CsLiPu2F8 (cesium lithium plutonium fluoride) (P2/m); r2SCAN; effective density of valence states at 300 K: 1.2e+21 per cm³; distance to the next valence band of its spin: 0.00 eV
CaTiSnP3O12 (R3c); r²SCAN+U; effective density of valence states at 300 K: 6.9e+20 per cm³; distance to the next valence band of its spin: 0.00 eV; distance to the valence top of the other spin: 2.56 eV
C10H18CoN2O8 (P21/c); r²SCAN+rVV10; effective density of valence states at 300 K: 6.6e+20 per cm³; distance to the next valence band of its spin: 0.00 eV; distance to the valence top of the other spin: 0.25 eV
Tl3NpBr7 (Cm); r²SCAN+rVV10; effective density of valence states at 300 K: 1.2e+20 per cm³; distance to the next valence band of its spin: 0.01 eV; distance to the valence top of the other spin: 0.10 eV
BaCuRuF7 (barium copper ruthenium fluoride) (Cc); r2SCAN; effective density of valence states at 300 K: 1.4e+21 per cm³; distance to the next valence band of its spin: 0.00 eV; distance to the valence top of the other spin: 0.41 eV
Fe3(SO4)2(OH)5·2H2O (P1); r²SCAN+U+rVV10; effective density of valence states at 300 K: 2.9e+20 per cm³; distance to the next valence band of its spin: 0.06 eV
MoC3OS2Cl7 (Pc); r²SCAN+U+rVV10; effective density of valence states at 300 K: 5.8e+20 per cm³; distance to the next valence band of its spin: 0.00 eV; distance to the valence top of the other spin: 0.41 eV
layered Na2FePO4F; r²SCAN+U; effective density of valence states at 300 K: 7.9e+20 per cm³; distance to the next valence band of its spin: 0.00 eV; distance to the valence top of the other spin: 1.25 eV
MoLiP2O7 (P21); r²SCAN+U; effective density of valence states at 300 K: 1.1e+21 per cm³; distance to the next valence band of its spin: 0.00 eV; distance to the valence top of the other spin: 1.55 eV
Sr4CrRuO8 (strontium chromium ruthenium oxide) (Cmmm); r²SCAN+U; effective density of valence states at 300 K: 2e+20 per cm³; distance to the next valence band of its spin: 0.00 eV; distance to the valence top of the other spin: 0.22 eV
MnTa2F12 (P-1); r²SCAN+U+rVV10; effective density of valence states at 300 K: 2.2e+21 per cm³; distance to the next valence band of its spin: 0.09 eV; distance to the valence top of the other spin: 2.81 eV
Ti3Mn5Ca3Sr5O24 (P1); r²SCAN+U; effective density of valence states at 300 K: 2.2e+20 per cm³; distance to the next valence band of its spin: 0.00 eV; distance to the valence top of the other spin: 0.02 eV
CsCoScCl6 (cesium cobalt scandium chloride) (C2); r²SCAN+U+rVV10; effective density of valence states at 300 K: 3e+20 per cm³; distance to the next valence band of its spin: 0.01 eV; distance to the valence top of the other spin: 0.07 eV
PbGaNpO5 (lead gallium neptunium oxide) (C2/c); r2SCAN; effective density of valence states at 300 K: 3.1e+20 per cm³; distance to the next valence band of its spin: 0.10 eV; distance to the valence top of the other spin: 1.51 eV
Na2Sc2MoO6 (C2/m); r²SCAN+U; effective density of valence states at 300 K: 5.7e+19 per cm³; distance to the next valence band of its spin: 0.29 eV; distance to the valence top of the other spin: 1.85 eV
CsRbO2Cl (Cm); r²SCAN+rVV10; effective density of valence states at 300 K: 2.3e+20 per cm³; distance to the next valence band of its spin: 2.50 eV; distance to the valence top of the other spin: 0.48 eV